Task: estimate the PBEsol result for grain-boundary diffusion of F in the fcc Ir Σ5 (001) twist boundary (remark: the same calculation in r2SCAN missed its lab check).
Answer: energy of substitutional F relative to the lowest-energy F configuration there 0.00 eV, energy of the F_Ir–V_Ir pair relative to the most stable F state there 0.54 eV and interstitial F energy relative to the most stable F site there 1.16 eV

Task: estimate the ωB97M-V/SMD//B3LYP-D4 result for Ga-O bond cleavage by HF in aqueous solution in Ga(OH)2(H2O)-OZn(OH)(H2O)2 (a cluster model for In, Ga, Zn or Sn oxides such as IGZO or ITO) (with 3 extra explicit water molecules and 1 M etchant, route where the new group first attaches to the metal) (remark: this method missed its lab check; the metal has fewer neighbors than in many solids, so may react far more easily than its film; the metal may hold too few waters; ωB97M-V's barriers on metals are below measured ones; forms with a further bridge, which can be much lower, were left out).
Answer: activation free energy at 25 °C (largest rise from the reactants or any earlier minimum) 36.1 kJ/mol and log10 of the reaction rate per bond in 1/s from the Eyring equation at 25 °C with 1 M etchant 6.5

Task: estimate the RPBE result for Nb diffusion along the Σ7 (21-30)[0001] symmetric tilt grain boundary in hcp Ru (remark: the same calculation in r2SCAN missed its lab check).
Answer: energy barrier for migration along [0001] of the pair formed by Nb on a Ru site and a Ru vacancy 2.17 eV and energy barrier for migration along [4-510] of the pair formed by Nb on a Ru site and a Ru vacancy 2.68 eV

Q: What does PBEsol at r2SCAN's lattice give for the Al–Al complex (Al_Y–Al_Y) in cubic Y2O3 (charge 0, C1 symmetry, local vibrational mode: the highest of 3, mainly a stretch of O-Al) (remark: its lab check passed, but had no case like this; the structure may be metastable in r2SCAN)?
A: The harmonic frequency is 631 cm^-1.